Computed values

CSi (F-43m), substitutional Sc on the Si site at the Si-core 90° Shockley partial, Burgers vector 1/6⟨112⟩, line along ⟨110⟩, glide plane (111), core structure: glide set, with the double-period reconstruction, one defect per 12.3 Å of line by dielectric-dependent r2SCAN hybrid on r2SCAN geometries (remark: the same calculation in r2SCAN missed its lab check in Si) => binding energy to the dislocation (positive = attractive) for a mid-gap Fermi level, charge state +1 at the core and -1 in the bulk 2.41 eV
indium zinc oxide (amorphous, 1 In per 1 Zn), In atom (with a share of the trapped electrons; neighbours O at 2.08, 2.11 and 2.28 Å; nearest metal In at 2.82 Å; 3.17 Å from the defect) at interstitial H (charge -1; as a hydroxyl; nearest metals In at 2.6 Å, In at 2.7 Å, In at 3.2 Å, In at 3.2 Å and In at 3.4 Å) by LAK ΔSCF on r2SCAN geometries (remark: not checked against measurements; a learned potential made the glass; it may ionize in a larger cell; metals trap two of the electrons, and in HSE06 such forms are almost never as stable as charge +1; without the cell's charged background, about 0.2 eV higher per unit of positive charge) => In 3d core-level binding energy shift relative to the In average in the defect-free film -0.37 eV
protolytic elimination of CH4 from B(CH3)3 + CH3OH to form B(CH3)2(OCH3) in the gas phase by PW6B95-D3(BJ)//ωB97X-D3(BJ) => enthalpy of reaction at 298 K -147.0 kJ/mol
H:GaP(001)-2×2, reaction Ga(C2H5)3(g) + H* → Ga(C2H5)2* + C2H6(g) (exchange with a surface group; the molecule's C atom bonds to the surface group's H atom, and the rest of the molecule stays on the surface) at a surface P atom, one H on each dimer, 1.18 nm² cell by HSE06-D3(BJ)//r2SCAN+rVV10 (remark: not checked against measurements) => transition-state energy relative to the adsorbed state 0.87 eV, ΔETS with reactants at infinite separation as reference -0.54 eV, activation energy of the reverse reaction starting from the adsorbed products 1.15 eV
HfO2/SiO2 on (001) Si0.5Ge0.5 coherently strained to silicon, O atom (bonded to 2 Si at 1.61 to 1.65 Å with an angle of 148°; 2.2 Å from the defect's centre; 1.1 Å into the amorphous SiO2 from the Si0.5Ge0.5/SiO2 interface at the channel's upper face) at an O vacancy (charge 0; 0.1 Å into the amorphous SiO2 from the Si0.5Ge0.5/SiO2 interface at the channel's upper face) in a stack by HSE06 ΔSCF (remark: atoms' shifts narrowly missed their lab check; one small model of the interface; the alloy is an ordered stand-in) => O 1s core-level shift relative to the mean binding energy inside the defect-free amorphous SiO2 on the channel's upper face -0.66 eV
bixbyite In2O3 (Ia-3), Ga on In's site next to Mo on In's site, in its lowest form at each charge by DD-r2SCAN (remark: its two charges lie on unlike sites or axes; not checked against measurements) => (3+/2+) charge transition level above the VBM 1.89 eV, pressure coefficient of the (+3/+2) transition level relative to the valence band maximum -25 meV/GPa, d[EC − ε(+3/+2)]/dP 61 meV/GPa
Si(100)-(2×1), with one OH and one H on each dimer, and every OH on the same side of the row, C atom (in a molecule with no bond to the surface; bonded to 3 H and C) of intact adsorbed EtCOOH, coverage 0.85 per nm² by HSE06 ΔSCF on r2SCAN+rVV10 geometries (remark: not checked against measurements; the surface is metastable, as it has a lower form; at best metastable, as a reacted form is lower) => ΔBE C 1s (ref. C bonded to 3 H and C in gas-phase EtCOOH) -1.00 eV
H interstitial near SiO2 on both polar faces of Al0.25Ga0.75N, 2.6 Å into the Al0.25Ga0.75N from interface 2, the N face, (000-1), of Al0.25Ga0.75N against SiO2, bonded to 1 N at charge +1, bonded to 3 Al at charge -1 by HSE (remark: one site in one model; its depth differs with its charge) => net spin magnetic moment in charge state -1 0.00 μB, distance from the H atom to its nearest bonded neighbor, Al, in the -1 charge state 1.755 Å, intrinsic atomic orbital (IAO) partial charge of H in charge state -1 -0.30 e
Mo (Im-3m), brittle cleavage along a (100) sheet of Sn solutes occupying Mo lattice sites, 2.52 Sn per nm² or 1 per 4 primitive cells of the plane, neutral cell, cut between atomic planes 1.58 Å apart by RPBE on rescaled r2SCAN geometries (remark: the same calculation in r2SCAN missed its lab check; may be of another magnetic state) => change in relaxed cleavage energy per tin atom (energy of segregation from the crystal to the cleaved surface, negative means embrittlement) -2.85 eV, relative change in relaxed cleavage energy compared with the pristine crystal -19.0 %
Cu (Fm-3m), cleavage through a sheet of Ru on Cu sites in the (111) plane, 6.03 Ru per nm² or 1 per 3 primitive cells of the plane, neutral cell, cut between atomic planes 2.06 Å apart by RPBE on rescaled r2SCAN geometries (remark: the same calculation in r2SCAN missed its lab check; may be of another magnetic state) => change in relaxed cleavage energy per ruthenium atom (energy of segregation from the crystal to the cleaved surface, negative means embrittlement) 0.25 eV, relative change in relaxed cleavage energy compared with the pristine crystal 10.3 %
Zn replacing Hf near the interface of an amorphous HfO2 layer on amorphous InGaZnO4, 0.5 Å into the amorphous HfO2 from interface 2, at a site bonded to 8 O by HSE (remark: one site in one model) => net spin magnetic moment in charge state -1 1 μB, distance from the Zn atom to its nearest bonded neighbor, O, in the -1 charge state 1.989 Å, intrinsic atomic orbital (IAO) partial charge of Zn in charge state -1 1.52 e, largest atomic Hirshfeld spin population, on O, charge state -1 0.54 μB
GaInO4Zn (R3m), Au_In, ordered model, neutral, 1e20 defects/cm³, averaged over directions by r2SCAN + T-matrix and Boltzmann transport (remark: this method missed its lab check; the real, disordered material conducts heat much less well) => thermal conductivity (lattice part, 200 K) 32.9 W/m·K, thermal conductivity (lattice part, 400 K) 14.9 W/m·K, thermal conductivity (lattice part, 600 K) 9.61 W/m·K
Al on Hf's site near the interface of monoclinic HfO2(001) on amorphous SiO2, 0.6 Å into the monoclinic HfO2 from interface 2, at a site bonded to 7 O by HSE (remark: one site in one model) => net spin magnetic moment in charge state -1 0.00 μB, distance from the Al atom to its nearest bonded neighbor, O, in the -1 charge state 1.709 Å, intrinsic atomic orbital (IAO) partial charge of Al in charge state -1 1.32 e
C2H4 adsorbed on bare Ni(111), coverage 1.20 per nm², intact by r2SCAN+rVV10 => deformation energy of the substrate 0.09 eV, energy cost of distorting the adsorbate from its free geometry to its adsorbed geometry 1.07 eV, ΔE_int of the deformed adsorbate and slab -2.45 eV, adsorption energy contribution from nonlocal vdW correlation -0.31 eV, ΔZPVE upon adsorption 0.00 eV, highest harmonic wavenumber of the adsorbate 3163 cm-1
VSi2 (P6222), O trapped at a vacancy of Si, O next to 1 Si and 2 V, including the vacancy's formation, O taken from O2 gas, removed Si referred to the pure element by r²SCAN (remark: not checked against measurements) => solution energy E_sol excluding zero-point energy 0.40 eV, ZPE-corrected solution energy 0.44 eV
amorphous Si2N2O with 1.7 NH2, 3.4 OH and 3.4 NH per nm², after adsorbing 3.4 HCl per nm², 1.18 nm² cell by r2SCAN+rVV10 (remark: a rebuilt layer, which a real surface needn't reach; one patch of a glass that a learned potential made; the starting surface has a lower form) => ⟨q_Bader⟩ before modification, surface N sites taking up 1 added H -1.98 e, Q_Bader (mean, after modification) of surface N bonded to 1 added H -1.75 e, pre-modification average N–Si back-bond distance (bonds that remain unbroken) at surface N sites that bind 1 added H 1.761 Å, mean d(N–Si) of intact back bonds, post-modification, surface N with 1 added H 1.731 Å
reaction SiH3CH3* → CH3* + SiH3* on Si-terminated MnP-type RhSi(011) (axes b < a < c) precovered with 8.8 Cl per nm², 1.58 nm² cell by harmonic transition-state theory on optB88-vdW//rev-vdW-DF2 (remark: the same calculation in rev-vdW-DF2 missed its lab check on clean surfaces' barriers; a pose with a barely broken bond is lower; an adsorbed state may be short-lived; the saddle has no imaginary mode on a rigid slab) => log10(kf/s⁻¹) at 200 °C -1.0, log10(kf/s⁻¹) at 300 °C 0.8, log10(kf/s⁻¹) at 400 °C 2.2
one H atom captured in an O vacancy in a-InSnZnO_x (In:Sn:Zn = 3:1:2), mean over sites by HSE06 + transition-state theory with r2SCAN prefactors (remark: a learned potential made the glass; not checked against measurements; in r2SCAN it would probably ionise first at some sites) => common logarithm of the jump frequency in s⁻¹, lowest-barrier step from H on a metal to a hydroxyl group, charge +1, 100 °C -1.5, common logarithm of the jump frequency in s⁻¹, lowest-barrier step from H on a metal to a hydroxyl group, charge +1, 250 °C 2.7
α-In2Se3-type monolayer GaInSe3 (Se-Ga-Se-In-Se, bottom to top), relaxed from a polar start, fourfold metal below and sixfold above by r2SCAN+rVV10 (remark: not checked against measurements) => E_VBM − E_vac(top) at 0.21 of the way from Γ to M -6.520 eV, conduction band minimum at Γ relative to the top vacuum level -5.702 eV
Cr grain-boundary diffusion in the (10-12)[1-210] symmetric tilt GB of HCP Ru by GGA-PBEsol (remark: the same calculation in r2SCAN missed its lab check) => migration barrier of the Cr_Ru–V_Ru complex in the [1-210] direction 2.81 eV, migration barrier of the Cr_Ru–V_Ru complex in the [10-1-1] direction 2.64 eV, Em^[1-210] (Cr interstitial/interstitialcy) 0.58 eV
monoclinic ZrO2 (P21/c), La on Zr's site next to interstitial H, charge +1, spin 1/2, about C1 symmetry, nucleus: Zr with 7 O at 2.01 to 2.37 Å, 2.13 Å from the atom with the most spin by PBEsol on HSE06 geometries (remark: a lower, rearranged state exists; the isotropic part is numerically unsure by about 3 MHz; the isotropic part lacks core polarization) => a_iso(⁹¹Zr) 9.37 MHz
gaseous Sn(vinyl)2, name: divinyltin by binary-encounter-Bethe (BEB) theory on G0W0 levels//ωB97X-D3(BJ) (remark: not checked against measurements) => electron energy E_max at peak ionization cross section 62 eV
GaN (P63mc), cleavage along a (10-10) plane decorated with H interstitials, wurtzite structure, 12.09 H per nm² or 2 per primitive cell of the plane, neutral cell, cut between atomic planes 1.84 Å apart, with Ga and N outermost on both sides by r²SCAN (remark: the guests' form in the crystal is probably only metastable) => cohesive stress at a rigid separation of 0.25 Å 6.52 GPa, cohesive stress at a rigid separation of 0.45 Å 9.32 GPa, cohesive stress at a rigid separation of 0.65 Å 10.5 GPa, cohesive stress at a rigid separation of 0.85 Å 10.8 GPa, cohesive stress at a rigid separation of 0.9 Å 10.9 GPa, cohesive stress at a rigid separation of 1.4 Å 6.86 GPa
gallium zinc oxide (amorphous, 1 Ga per 5 Zn), O atom (bonded to 4 Zn; 3.13 Å from the defect) at an O vacancy holding two H (charge 0; as two H on metals; the missing O was bonded to 4 Zn; nearest metals Zn at 2.0 Å, Zn at 2.1 Å, Zn at 2.4 Å, Zn at 2.8 Å and Zn at 2.9 Å) by HSE06 on r2SCAN geometries (remark: such values missed their lab check; a learned potential made the glass; includes a lasting rearrangement of the glass) => ¹⁷O quadrupole coupling C_Q (eQV_zz/h) 2.13 MHz